N12-SX predicts that the (100) Ag1 Ba1 Na1 Se4 Sn1 surface (space group I-4) (d_slab = 14.8 Å) has a calculated Eg of 2.1 eV.
GW (G0W0 from r2SCAN) predicts that the (001) surface of Cd2SiO4 (space group Fddd) (8.9 Å film) has a calculated Eg of 3.5 eV.
HISS gives the (010) surface of Ta3O7F (space group Cmmm) (16.0 Å film) a calculated Eg of 4.6 eV.
DFT (r2SCAN) gives Ba3 Ge1 O2 Sn1 Sr3 (space group R-3m) a calculated Eg of 0.0 eV.